First-principles data

Task: estimate the HSE06 result for triclinic Li3Ga(BO3)2 (No. 2).
Answer: computed energy band gap 6.2 eV

Q: What does r²SCAN give for the (0001) surface plane of hexagonal Cu3Si (No. 194)?
A: The work function φ is 4.9 eV.